Calculations on an ordered monolayer of the phosphonic acid C12H27O3P (R-PO(OH)2 → RPO3H* + ½ H2, R = dodecyl) on bare Ni(111) substrate (packing density 4.81 molecules/nm², 1 per supercell) with optB88-vdW on rev-vdW-DF2 geometries (remark: not checked against measurements; uncertain by about 0.2 μB) yield a Δμ_spin of the ferromagnetic slab (coated − uncoated) of 0.2 μB per molecule.